Computed values

Within HSE, tetragonal Tl$_{2}$MnSiTe$_{4}$ (I$\bar{4}$2m, #121) is found to have a theoretical electronic band gap of 1.10 eV.
orthorhombic Ru$_{2}$AgCu$_{3}$ (Amm2, #38) (uniaxial strain ε = +1.5% along [001]) was studied in rMS-RPBEl, where its theoretical electronic band gap equals 0.00 eV.
Within r²SCAN, Cu2CdSiS2Se2 (C2) is found to have a theoretical electronic band gap of 1.07 eV.
Within HSE, trigonal MgHg$_{3}$Se$_{3}$Te (P3m1, #156) ((11$\bar{2}$0) biaxial strain, ε = -1.5%) is found to have a theoretical electronic band gap of 0.00 eV.
cubic MoMn$_{2}$Ga (Fm$\bar{3}$m, #225) was studied in BEEF-vdW (remark: doubtful), where its theoretical electronic band gap equals 0.00 eV.
Within HSE12s, tetragonal Ba$_{2}$PdCu$_{3}$Ga$_{4}$ (P$\bar{4}$m2, #115) is found to have a theoretical electronic band gap of 0.00 eV.
Sr3Ca3Zn2 (Pmma) was studied in GGA-PBEsol, where its theoretical electronic band gap equals 0.00 eV.
Within LC-ωPBE, triclinic Cs$_{4}$Se$_{2}$TeS$_{3}$ (P1, #1) (P1 ordered phase, 75% dissimilar pairs) (remark: doubtful: a label or description may not fit the structure that was computed) is found to have a theoretical electronic band gap of 6.88 eV.
orthorhombic CsRbO$_{2}$ (C222$_{1}$, #20) (C2 ordered phase, 75% dissimilar pairs) was studied in HSE, where its theoretical electronic band gap equals 3.33 eV.
Within r²SCAN, AgLi2PSe4 (I-42m) is found to have a theoretical electronic band gap of 1.65 eV.
Within HSE06+D3(BJ), CuSn2Zn3O6 (P4mm) (remark: doubtful: a missing or small moment may come from starting with too little spin, or none) is found to have a theoretical electronic band gap of 0.00 eV.
Within HSEsol, tetragonal CdSnTe$_{2}$ (P4/mmm, #123) is found to have a theoretical electronic band gap of 0.00 eV.